Relaxed structures from a DFT study of CHCHCH adsorbed on Si-terminated Mo5Si3(110)

They can include metastable forms and reference structures, such as a clean host or a free molecule. Learned potentials proposed many of the starting structures, and made any amorphous part.

A slab (C3H3Mo30Si24), relaxed in rev-vdW-DF2 with the first 21 atoms held:
60
Lattice="10.0396 0 0 -0.743 10.012 0 0 0 22.5" pbc="T T F"
Si 9.141 0.834 6
Si 7.344 2.503 6
Si 5.547 4.172 6
Si 3.75 5.84 6
Si 1.953 7.509 6
Si 0.156 9.178 6
Mo 6.842 0.161 7.01
Mo 1.4 1.508 7.01
Mo 3.248 3.498 7.01
Mo 7.846 4.845 7.01
Mo -0.346 6.835 7.01
Mo 4.251 8.183 7.01
Si 4.121 0.834 7.129
Si 0.527 4.172 7.129
Si 6.973 7.509 7.129
Mo 8.93 2.409 8.058
Mo 5.758 2.597 8.058
Mo 5.335 5.746 8.058
Mo 2.164 5.935 8.058
Mo 1.741 9.083 8.058
Mo 8.61 9.272 8.058
Si 0.755 0.848 9.374
Si 7.449 0.834 9.418
Mo 3.225 1.669 9.414
Mo 1.395 3.357 9.42
Si 3.866 4.179 9.372
Si 7.209 4.168 9.389
Mo -0.37 4.99 9.421
Mo 7.837 6.688 9.427
Si 0.279 7.499 9.374
Si 3.624 7.515 9.378
Mo 6.08 8.339 9.443
Mo 4.992 0.029 9.508
Mo 5.703 2.588 10.739
Mo 5.327 5.771 10.732
Mo 2.15 5.927 10.718
Mo 1.765 9.123 10.708
Mo 8.604 9.232 10.696
Mo 8.899 2.414 10.78
Mo 1.437 1.532 11.708
Mo 3.208 3.515 11.718
Mo 7.843 4.918 11.739
Mo -0.394 6.802 11.718
Si 0.511 4.177 11.813
Si 6.954 7.515 11.845
Mo 4.227 8.105 11.767
Mo 6.892 0.128 11.904
Si 4.051 0.986 11.921
Si 9.25 0.788 12.669
Si 7.26 2.615 12.749
Si 5.514 4.221 12.749
Si 1.898 7.471 12.727
Si 0.176 9.153 12.72
Si 3.709 5.829 12.807
C 5.014 0.006 13.212
H 3.667 9.147 13.592
C 6.091 0.275 14.124
C 7.047 1.304 14.064
H 7.813 1.239 14.849
H 5.5 9.531 14.905

A slab (C3H3Mo30Si24), relaxed in rev-vdW-DF2 with the first 21 atoms held:
60
Lattice="10.0396 0 0 -0.743 10.012 0 0 0 22.5" pbc="T T F"
Si 9.141 0.834 6
Si 7.344 2.503 6
Si 5.547 4.172 6
Si 3.75 5.84 6
Si 1.953 7.509 6
Si 0.156 9.178 6
Mo 6.842 0.161 7.01
Mo 1.4 1.508 7.01
Mo 3.248 3.498 7.01
Mo 7.846 4.845 7.01
Mo -0.346 6.835 7.01
Mo 4.251 8.183 7.01
Si 4.121 0.834 7.129
Si 0.527 4.172 7.129
Si 6.973 7.509 7.129
Mo 8.93 2.409 8.058
Mo 5.758 2.597 8.058
Mo 5.335 5.746 8.058
Mo 2.164 5.935 8.058
Mo 1.741 9.083 8.058
Mo 8.61 9.272 8.058
Mo 4.999 0.014 9.414
Si 0.789 0.85 9.45
Si 7.478 0.822 9.387
Mo 3.236 1.652 9.422
Mo 1.408 3.35 9.422
Si 3.87 4.167 9.377
Si 7.218 4.176 9.38
Mo -0.356 4.986 9.414
Mo 7.852 6.691 9.433
Si 0.266 7.518 9.387
Si 3.63 7.508 9.38
Mo 6.092 8.326 9.433
Mo 8.944 2.413 10.726
Mo 5.718 2.585 10.701
Mo 5.343 5.754 10.72
Mo 2.155 5.894 10.701
Mo 1.745 9.098 10.726
Mo 8.605 9.267 10.795
Mo 6.736 0.117 11.731
Mo 3.213 3.461 11.744
Mo 7.853 4.844 11.741
Mo -0.382 6.726 11.731
Mo 4.25 8.19 11.741
Si 4.12 0.831 11.792
Si 0.524 4.17 11.792
Si 6.962 7.498 11.835
Mo 1.491 1.606 12.016
Si 7.25 2.487 12.689
Si 5.527 4.165 12.747
Si 3.745 5.821 12.747
Si 1.943 7.415 12.689
Si 8.974 0.79 12.795
Si 0.125 9.009 12.794
C 1.822 0.189 13.87
C 0.053 1.83 13.87
H 9.713 2.806 14.188
H 2.08 9.896 14.187
C 1.299 1.4 14.358
H 1.891 2.038 15.022

A slab (C3H3Mo30Si24), relaxed in rev-vdW-DF2 with the first 21 atoms held:
60
Lattice="10.0396 0 0 -0.743 10.012 0 0 0 22.5" pbc="T T F"
Si 9.141 0.834 6
Si 7.344 2.503 6
Si 5.547 4.172 6
Si 3.75 5.84 6
Si 1.953 7.509 6
Si 0.156 9.178 6
Mo 6.842 0.161 7.01
Mo 1.4 1.508 7.01
Mo 3.248 3.498 7.01
Mo 7.846 4.845 7.01
Mo -0.346 6.835 7.01
Mo 4.251 8.183 7.01
Si 4.121 0.834 7.129
Si 0.527 4.172 7.129
Si 6.973 7.509 7.129
Mo 8.93 2.409 8.058
Mo 5.758 2.597 8.058
Mo 5.335 5.746 8.058
Mo 2.164 5.935 8.058
Mo 1.741 9.083 8.058
Mo 8.61 9.272 8.058
Mo 5.02 0.027 9.423
Si 0.74 0.832 9.389
Si 7.485 0.835 9.407
Mo 3.237 1.651 9.411
Mo 1.404 3.35 9.429
Si 3.869 4.178 9.376
Si 7.239 4.156 9.389
Mo -0.351 4.99 9.439
Mo 7.85 6.69 9.437
Si 0.264 7.519 9.382
Si 3.625 7.515 9.373
Mo 6.095 8.324 9.416
Mo 5.721 2.609 10.725
Mo 5.358 5.79 10.72
Mo 2.154 5.92 10.73
Mo 1.776 9.095 10.696
Mo 8.93 2.414 10.839
Mo 8.568 9.248 10.793
Mo 1.512 1.533 11.702
Mo 3.244 3.497 11.733
Mo 7.871 4.929 11.742
Mo -0.362 6.804 11.736
Mo 4.262 8.2 11.726
Mo 6.755 0.168 11.797
Si 4.129 0.839 11.806
Si 0.541 4.159 11.839
Si 6.951 7.557 11.856
Si 5.547 4.241 12.727
Si 1.966 7.51 12.747
Si 0.252 9.183 12.709
Si 9.334 0.841 12.821
Si 7.265 2.575 12.765
Si 3.752 5.858 12.756
C 6.654 1.184 13.891
H 5.629 1.345 14.245
C 8.923 0.621 14.613
C 7.6 0.741 14.902
H 9.674 0.4 15.374
H 7.222 0.556 15.917

A slab (C3H3Mo30Si24), relaxed in rev-vdW-DF2 with the first 21 atoms held:
60
Lattice="10.0396 0 0 -0.743 10.012 0 0 0 22.5" pbc="T T F"
Si 9.141 0.834 6
Si 7.344 2.503 6
Si 5.547 4.172 6
Si 3.75 5.84 6
Si 1.953 7.509 6
Si 0.156 9.178 6
Mo 6.842 0.161 7.01
Mo 1.4 1.508 7.01
Mo 3.248 3.498 7.01
Mo 7.846 4.845 7.01
Mo -0.346 6.835 7.01
Mo 4.251 8.183 7.01
Si 4.121 0.834 7.129
Si 0.527 4.172 7.129
Si 6.973 7.509 7.129
Mo 8.93 2.409 8.058
Mo 5.758 2.597 8.058
Mo 5.335 5.746 8.058
Mo 2.164 5.935 8.058
Mo 1.741 9.083 8.058
Mo 8.61 9.272 8.058
Mo 4.991 0.018 9.437
Si 0.77 0.831 9.382
Si 7.466 0.837 9.379
Mo 3.235 1.654 9.431
Mo 1.399 3.349 9.426
Si 3.876 4.172 9.379
Si 7.217 4.181 9.397
Mo -0.36 4.999 9.432
Si 0.28 7.527 9.358
Si 3.605 7.522 9.381
Mo 6.075 8.339 9.419
Mo 7.834 6.696 9.494
Mo 8.908 2.451 10.724
Mo 5.744 2.587 10.73
Mo 5.36 5.779 10.733
Mo 2.159 5.906 10.715
Mo 8.572 9.26 10.734
Mo 1.728 9.08 10.77
Mo 6.809 0.155 11.727
Mo 1.378 1.504 11.742
Mo 3.212 3.464 11.726
Mo -0.356 6.756 11.687
Mo 4.255 8.181 11.731
Si 4.099 0.824 11.843
Si 0.541 4.14 11.825
Mo 7.857 4.814 11.836
Si 6.937 7.598 11.925
Si 9.13 0.874 12.724
Si 5.5 4.15 12.736
Si 3.75 5.825 12.744
Si 7.316 2.472 12.791
Si 1.949 7.452 12.753
Si 0.084 9.162 12.829
C 8.138 6.749 13.275
H 7.565 5.835 13.65
C 9.322 8.636 14.444
C 8.501 7.545 14.453
H 8.015 7.267 15.399
H -0.578 9.204 15.37

A slab (C3H3Mo30Si24), relaxed in rev-vdW-DF2 with the first 21 atoms held:
60
Lattice="10.0396 0 0 -0.743 10.012 0 0 0 22.5" pbc="T T F"
Si 9.141 0.834 6
Si 7.344 2.503 6
Si 5.547 4.172 6
Si 3.75 5.84 6
Si 1.953 7.509 6
Si 0.156 9.178 6
Mo 6.842 0.161 7.01
Mo 1.4 1.508 7.01
Mo 3.248 3.498 7.01
Mo 7.846 4.845 7.01
Mo -0.346 6.835 7.01
Mo 4.251 8.183 7.01
Si 4.121 0.834 7.129
Si 0.527 4.172 7.129
Si 6.973 7.509 7.129
Mo 8.93 2.409 8.058
Mo 5.758 2.597 8.058
Mo 5.335 5.746 8.058
Mo 2.164 5.935 8.058
Mo 1.741 9.083 8.058
Mo 8.61 9.272 8.058
Si 3.606 7.487 9.335
Mo 5.011 0.012 9.426
Si 0.785 0.815 9.386
Si 7.463 0.829 9.415
Mo 3.239 1.658 9.408
Mo 1.403 3.351 9.437
Si 3.872 4.191 9.397
Si 7.201 4.181 9.386
Mo -0.356 4.984 9.437
Mo 7.859 6.69 9.407
Si 0.299 7.508 9.397
Mo 6.087 8.335 9.426
Mo 8.935 2.414 10.747
Mo 5.756 2.575 10.755
Mo 5.347 5.791 10.788
Mo 2.158 5.928 10.772
Mo 1.786 9.098 10.788
Mo 8.588 9.268 10.755
Mo 4.351 8.29 11.633
Mo 1.414 1.533 11.732
Mo 3.236 3.469 11.743
Mo 7.871 4.86 11.732
Mo -0.372 6.821 11.743
Si 4.064 0.898 11.774
Si 7.042 7.455 11.774
Mo 6.824 0.14 11.909
Si 0.529 4.173 11.855
Si 9.172 0.848 12.782
Si 7.356 2.534 12.782
Si 5.538 4.158 12.78
Si 3.741 5.799 12.786
Si 1.913 7.497 12.786
Si 0.144 9.167 12.78
C 4.887 8.864 13.624
H 5.595 9.619 14.061
C 3.217 7.067 14.189
C 4.202 8.124 14.547
H 2.76 6.576 15.063
H 4.36 8.29 15.621
